Calculated properties

r2SCAN+rVV10 predicts that polar orthorhombic ZrO2 (space group 29) with cation-site Sm at 18.8% and compensating O vacancies on 4.69% of the O sublattice (unstressed, disorder represented by a single Zr26Sm6O61 quasirandom cell) (remark: the polar phase is strongly distorted) has a CN_eff(Sm) of 7.0, a mean bond length around Sm of 2.360 Å, a CN_eff(Zr) of 6.4, a mean bond length around Zr of 2.139 Å, a CN_eff(O) of 3.3 and a mean bond length around O of 2.163 Å.